{"compound": "Cu3AgPb2Te6", "space_group": "P1", "system": "+1.5% uniaxial strain along [001]", "method": "HSE", "D(E) averaged from about 0.4 eV below to about 0.4 eV above E_F [states/eV per atom]": 0.196, "elastic strain energy [meV per atom]": 1.077, "σ_uniaxial (tensile > 0) [GPa]": 0.746}
{"compound": "AgRu2Sn4", "space_group": "R-3m", "method": "PET-MAD-S 1.6 (machine-learned potential)", "E_form [eV per atom]": 0.03}